Calculated properties

alpha-NiMoO4 (space group C2/m) / r2SCAN+U / bulk modulus: 138 GPa
Tb₂Al₃Si₂ (terbium aluminum silicide) (space group C2/m, no. 12) / r2SCAN meta-GGA / bulk modulus: 93 GPa
Sm₃TlC (samarium thallium carbide) (space group Pm-3m, no. 221) / r2SCAN meta-GGA / bulk modulus: 74 GPa
CaZrNi₂As₂ (calcium zirconium nickel arsenide) (space group P6₃/mmc, no. 194) / r2SCAN meta-GGA / bulk modulus: 109 GPa